DFT results

crystal; space group; functional; remark; ΔHf [eV/atom]; measured
monoclinic InGaAlAs3; Cm; SCAN; doubtful: it includes the strain energy of another functional's geometry; -0.4; -
stannite copper cadmium tin selenide; I-42m; MACE-MPA-0 (machine-learned potential); -; -0.4; -
cubic CaSiO3 perovskite; Pm-3m; MS-PBEl; -; -2.8; CaSiO3 (wollastonite, P-1): formation enthalpy = -1630 kJ/mol (298 K, derived from reaction equilibria, phase equilibrium experiments)
trigonal NaGaS2; P-3m1; PBEsol; -; -0.9; -
Pb5SiC2; R3m; PBEsol; -; 1.0; -
orthorhombic MgLaAgSiGe; C222_1; LDA; -; -0.6; -
rhombohedral Ga3AlBP5; R3m; PET-MAD-S 1.6+D3(BJ) (machine-learned potential); -; -0.4; -
tetragonal KRbH2F4; I422; vdW-DF2; -; -2.5; -
tetragonal KCaSb; P4/nmm; rVV10; -; -0.8; -
tetragonal V3Zn; P4/mmm; PET-OMat-S (machine-learned potential); -; 0.0; -
tetragonal AgAuZnCl4; I-4; r2SCAN; -; -0.7; -
cubic Sn2C; Fm-3m; MS2; -; 1.4; -